Calculated properties

With HSE06, we obtain for Nb2AlW12 [No. 87] ([110], [001] shear strain component = +4.5%) a theoretical E_gap of 0.00 eV.

Calculations on SrCa4MgS6 [C2/m] with r²SCAN yield a V/N of 23.0 Å³/atom.

With HSE06+BSE, we obtain for CaZnCdWO6 [No. 146] an exciton binding energy (lowest direct state) of 0.997 eV, an excitation energy of the lowest-lying bright excitonic state of 3.538 eV, an energy at which optical absorption first reaches 10 per micrometre of 3.870 eV, an optical reflectance for 589 nm light of 14.38 % and a refractive index n (λ = 589 nm) of 2.221.

Calculations on In2NP [Cm] with PET-OMat-S (machine-learned potential) yield a formation enthalpy of -0.01 eV per atom.